Task: estimate the DFT-r2SCAN result for Li4Au3F12 in Im-3.
Answer: calculated band gap with spin-orbit coupling 0.00 eV

Q: What does DFT-r2SCAN give for Na6InSn2 in R-3m?
A: The electrons per atom (filled shells, Sn 5p) is 3.6 and the band centre from the Fermi level (filled shells, Sn 5p) is -1.48 eV.

Task: estimate the r2SCAN+rVV10 result for Ge2SiAs3 in C2/m.
Answer: electrons per atom (filled shells, Ge 4s) 1.3, band centre from the valence band top (filled shells, Ge 4s) -9.35 eV, electrons per atom (filled shells, Ge 4p) 2.5, electrons per atom (filled shells, Si 3p) 2.5, electrons per atom (filled shells, As 4s) 1.7 and band centre from the valence band top (filled shells, As 4s) -10.68 eV

Q: What does r2SCAN+U give for SrCrSn2F8 in Pmmm?
A: The electron effective mass is 3.40 electron masses.

Task: estimate the DFT-r2SCAN result for TiFe4Sn in F-43m.
Answer: volume 13.8 Å³ per atom

Task: estimate the DFT-r2SCAN result for Ag3Mg(AsO4)2 in P1.
Answer: mean Bader charge (Ag) 0.81 e, mean Bader charge (Mg) 1.77 e, mean Bader charge (As) 2.77 e and mean Bader charge (O) -1.22 e

Q: What does DFT-r2SCAN give for YAg8Al4 in I4/mmm?
A: The wavelength (dip in reflectance) is 470 nm and the reflectance (dip in reflectance) is 53 %.

Q: What does DFT-r2SCAN give for NiPt3Al in Cmcm?
A: The volume is 13.9 Å³ per atom.

Q: What does r2SCAN+U give for Tl2PbCu(NO2)6 in Fmmm?
A: The mean Bader basin volume (Tl) is 28.9 Å³, the mean Bader basin volume (Pb) is 20.2 Å³, the mean Bader basin volume (Cu) is 9.9 Å³, the mean Bader basin volume (N) is 8.2 Å³ and the mean Bader basin volume (O) is 14.2 Å³.

Q: What does DFT-r2SCAN give for BaPt2O6 in P-31m?
A: The states at the Fermi level per eV per atom of its element (Ba 5d) is 0.010, the states at the Fermi level per eV per atom of its element (Pt 5d) is 0.12 and the states at the Fermi level per eV per atom of its element (O 2p) is 0.070.

Task: estimate the DFT-r2SCAN result for W3Fe in Cmmm.
Answer: reflectance (450 nm) 54 %, reflectance (550 nm) 57 %, reflectance (633 nm) 58 % and reflectance (650 nm) 58 %

Task: estimate the DFT-r2SCAN result for TiPd5Sb in P4/mmm.
Answer: electrons per atom (filled shells, Ti 3d) 2.6, band centre from the Fermi level (filled shells, Ti 3d) -3.03 eV, electrons per atom (filled shells, Pd 4d) 9.3, band centre from the Fermi level (filled shells, Pd 4d) -3.66 eV, electrons per atom (filled shells, Sb 5s) 1.6 and band centre from the Fermi level (filled shells, Sb 5s) -10.27 eV

Q: What does r2SCAN+U give for PbMnIrO6 in P-31c?
A: The sizes of spin moments (with spin-orbit coupling, Mn) is 2.61 μB, the sizes of spin moments (with spin-orbit coupling, Ir) is 0.91 μB and the sizes of spin moments (with spin-orbit coupling, O) is 0.17 μB.

Task: estimate the DFT-r2SCAN result for Sc2Pd5Sn in Pbam.
Answer: nearest neighbours (Pd–Sn) 2.71 Å, nearest neighbours (Sc–Pd) 2.73 Å and nearest neighbours (Pd–Pd) 2.82 Å

Q: What does r2SCAN+U give for CuHfF6 in I4/mmm?
A: The largest spin moment within a sphere is 0.85 μB.

Task: estimate the r2SCAN+U+rVV10 result for V3(P2O7)2 in P-1.
Answer: formation energy -2.42 eV per atom

Q: What does DFT-r2SCAN give for Ba3In3Al in C2/m?
A: The electrons per atom (filled shells, Ba 5p) is 6.0, the band centre from the Fermi level (filled shells, Ba 5p) is -14.10 eV, the electrons per atom (filled shells, In 5s) is 1.4, the band centre from the Fermi level (filled shells, In 5s) is -5.09 eV, the electrons per atom (filled shells, In 5p) is 2.7 and the band centre from the Fermi level (filled shells, In 5p) is -1.44 eV.

Q: What does r2SCAN shifted to the HSE06 gap give for dibarium germanate in P21/m?
A: The refractive index at long wavelengths is 1.79, the electronic permittivity is 3.22, the refractive index at 589 nm is 1.82, the birefringence at long wavelengths is 0.043, the birefringence at 589 nm is 0.045 and the Abbe number is 45.
When Ba2GeO4 (orthorhombic, Pnma) is measured, the refractive index is 1.83 (at 589 nm, least principal value).

Q: What does DFT-r2SCAN give for vanadium diantimonide in C2/m?
A: The magnetic moment is 0.00 μB per atom.

Task: estimate the r2SCAN+rVV10 result for RbAgCdTe2 in I-4m2.
Answer: electrons per atom (filled shells, Rb 4p) 6.0, band centre from the valence band top (filled shells, Rb 4p) -11.52 eV, electrons per atom (filled shells, Ag 4d) 9.9, band centre from the valence band top (filled shells, Ag 4d) -3.92 eV, electrons per atom (filled shells, Cd 4d) 10 and band centre from the valence band top (filled shells, Cd 4d) -8.71 eV

Task: estimate the DFT-r2SCAN result for K3(HF)2(HSO4)(SO4) in C2.
Answer: electron mass (at 15° from c) 0.57 m_e and electron mass (across that direction) 0.55 m_e

Task: estimate the r2SCAN+rVV10 shifted to the HSE06 gap result for KLi2AgI4 in I-42m.
Answer: refractive index at 589 nm (across c) 2.00 and refractive index at 589 nm (along c) 1.94

Task: estimate the DFT-r2SCAN result for Zn2In2F7 in C2/m.
Answer: interband ε2 (3 eV) 1.7 and interband ε2 (5 eV) 3.1

Q: What does r2SCAN+rVV10 give for Cm2Cl3 in C2/m?
A: The formation energy is -2.06 eV per atom.